Computed values

According to DFT-PBEsol, MnS2 (Fd-3m) has a density of states within about 0.4 eV of the Fermi level of 0.397 states/eV per atom and a largest spin moment on one atom of 2.700 μB. In experiments on MnS2 (Pa-3), the ordered moment is 5 μB (for Mn, 4.2 K).
At the DFT-PBEsol level, a Sn_Zn center in zinc (Fm-3m, no. 225) (1 in 27) shows a density of states within about 0.4 eV of the Fermi level of 0.292 states/eV per atom.
According to DFT-PBEsol, Hf4CN (Cmmm, no. 65) has a density of states within about 0.4 eV of the Fermi level of 0.482 states/eV per atom.
According to optB88-vdW, a Sb_Se center (site 1 of 6) in ordered PtS0.5Se1.5 (P3m1, no. 156) (1 in 18) (remark: doubtful: the average over energy may be far from the value at the Fermi level itself, and can even change the other way) has a density of states within about 0.4 eV of the Fermi level of 0.223 states/eV per atom.